DFT results

BiSbSe3 in Cc, biaxially strained by +2% in the (100) plane, cell otherwise fixed; DFT-PBE; effective mass of electrons 0.25 m0
CsLiZnF4 in P4/mmm, at 4 GPa; DFT-PBE; direction-averaged hole mass mh (harmonic mean) 1.542 m0
Mn16HgAl12 in I-43m; DFT-PBE; E_form 0.06 eV atom⁻¹
ordered PtGe0.5Si0.5 in P4/mmm; DFT-PBE; volumetric mass density 13.22 g/cc; average nearest-neighbor distance 2.715 Å; unit-cell parameter a 4.453 Å; lattice parameter c 3.109 Å; ⟨dNN⟩ (Pt site, 8-fold coordination) 2.715 Å
VNbO4 in Cmmm, [100] axis strained uniaxially by -1.2%; DFT-PBEsol; average volume per atom 10.7 A^3/atom
wurtzite magnesium oxide; HSE03; calculated energy gap 4.75 eV; vs expt.: MgO (rock-salt, Fm-3m): band gap 7.8 eV (approximate)
Mo4S4SeTe3 in Cm, -0.8% biaxial strain in the (100) plane; SevenNet-l3i5+D3(BJ) (machine-learned potential); average volume per atom 19.8 A^3/atom
TaN in P63/mmc, -0.5% biaxial strain in the (11-20) plane; DFT (r2SCAN); strain component in the direction normal to (11-20) 0.315 %